DFT results

Compound	Symmetry	System	lab value	Theory	Theoretical band gap [eV]
ordered Hf0.75Zr0.25O2	P-42m, #111	-	-	DFT-r2SCAN	4.98
Nb2WHfSi4	Pmmm, #47	pressure: 20 GPa	-	DFT-PBEsol	0.00
ordered Si1.5Ge0.5Ta	F222, #22	-	Si1.5Ge0.5Ta (alloy): band gap = 0 eV (metallic, no gap)	DFT-PBE	0.00
PbHgLa2Si2	Imm2, #44	-	-	DFT-r2SCAN	0.00